Simulation summary

tetragonal AuFSeSr (P4/nmm) was studied in LDA, where its VRH shear modulus G equals 26.97 GPa, its VRH Young's modulus equals 72.34 GPa, its elastic modulus C$_{11}$ equals 129.2 GPa, its elastic modulus C$_{12}$ equals 59.21 GPa and its elastic modulus C$_{13}$ equals 62.94 GPa.
orthorhombic CTi$_2$Zr (Cmmm) was studied in PET-OMat-S (machine-learned potential), where its VRH shear modulus G equals 55.08 GPa, its VRH Young's modulus equals 142.8 GPa, its Hill-averaged Poisson ratio equals 0.296, its polycrystalline longitudinal elastic wave velocity v$_l$ equals 6.076 km/s, its polycrystalline shear wave velocity equals 3.269 km/s and its θ$_D$^el equals 431.0 K.
Fr2AsOF5 (I4mm) was studied in PET-MAD-S 1.6 (machine-learned potential), where its VRH shear modulus G equals 6.42 GPa, its VRH Young's modulus equals 17.65 GPa, its elastic modulus C$_{11}$ equals 49.23 GPa, its elastic modulus C$_{12}$ equals 14.43 GPa, its elastic modulus C$_{13}$ equals 13.80 GPa and its elastic modulus C$_{33}$ equals 31.34 GPa.
Ac2SeTeH2 (P-3m1) (on the lattice of Ac2SeTeF2) was studied in r²SCAN, where its VRH shear modulus G equals 37.36 GPa, its VRH Young's modulus equals 90.41 GPa, its elastic modulus C$_{11}$ equals 105.4 GPa, its elastic modulus C$_{12}$ equals 27.77 GPa and its elastic modulus C$_{13}$ equals 27.22 GPa.
Within PET-OMat-S (machine-learned potential), Y2Zn2Cu (C2/m) (on the lattice of La2Zn2Cu) is found to have a VRH shear modulus G of 13.98 GPa, a VRH Young's modulus of 37.00 GPa, a Hill-averaged Poisson ratio of 0.324, a polycrystalline longitudinal elastic wave velocity v$_l$ of 3.201 km/s, a polycrystalline shear wave velocity of 1.634 km/s and a θ$_D$^el of 190.0 K.
Within SevenNet-0 (machine-learned potential), Hf4MoGa (P4/mcc) is found to have a VRH shear modulus G of 15.92 GPa, a VRH Young's modulus of 45.53 GPa, an elastic modulus C$_{11}$ of 117.4 GPa, an elastic modulus C$_{12}$ of 103.6 GPa, an elastic modulus C$_{13}$ of 96.28 GPa and an elastic modulus C$_{33}$ of 154.2 GPa.
Within MACE-MPA-0 (machine-learned potential), triclinic Al$_3$AsIn$_3$P$_2$Sb$_3$ (P1) is found to have a VRH shear modulus G of 25.09 GPa, a VRH Young's modulus of 65.76 GPa, a Hill-averaged Poisson ratio of 0.311, a H$_V$ (empirical estimate) of 3.788 GPa, a polycrystalline longitudinal elastic wave velocity v$_l$ of 4.482 km/s and a polycrystalline shear wave velocity of 2.348 km/s.
Within EAM (force field), triclinic Co$_4$Pt$_7$ (P$\bar{1}$) is found to have a VRH shear modulus G of 71.56 GPa, a VRH Young's modulus of 196.9 GPa, a Hill-averaged Poisson ratio of 0.376, a polycrystalline longitudinal elastic wave velocity v$_l$ of 4.471 km/s, a polycrystalline shear wave velocity of 1.996 km/s and a θ$_D$^el of 281.9 K.
triclinic C$_8$H$_{12}$O$_4$ (P$\bar{1}$) was studied in PET-OMAD-S+D3(BJ) (machine-learned potential), where its VRH shear modulus G equals 10.79 GPa, its VRH Young's modulus equals 26.78 GPa and its Hill-averaged Poisson ratio equals 0.241.
monoclinic Se$_2$Te$_6$Ti$_5$ (C2/m) was studied in MACE-MPA-0 (machine-learned potential), where its VRH shear modulus G equals 22.90 GPa, its VRH Young's modulus equals 57.87 GPa, its Hill-averaged Poisson ratio equals 0.264, its polycrystalline longitudinal elastic wave velocity v$_l$ equals 3.498 km/s, its polycrystalline shear wave velocity equals 1.982 km/s and its θ$_D$^el equals 223.0 K.
orthorhombic MoNbSi (Pnma) was studied in PET-OMat-S (machine-learned potential), where its VRH shear modulus G equals 107.2 GPa, its VRH Young's modulus equals 274.0 GPa, its Hill-averaged Poisson ratio equals 0.278, its polycrystalline longitudinal elastic wave velocity v$_l$ equals 6.751 km/s, its polycrystalline shear wave velocity equals 3.742 km/s and its θ$_D$^el equals 495.7 K.
Within PET-MAD-S 1.6 (machine-learned potential), monoclinic As$_2$Bi$_3$SbY$_6$ (C2/m) is found to have a VRH shear modulus G of 35.91 GPa, a VRH Young's modulus of 88.92 GPa, a Hill-averaged Poisson ratio of 0.238, a polycrystalline longitudinal elastic wave velocity v$_l$ of 3.898 km/s, a polycrystalline shear wave velocity of 2.285 km/s and a θ$_D$^el of 246.0 K.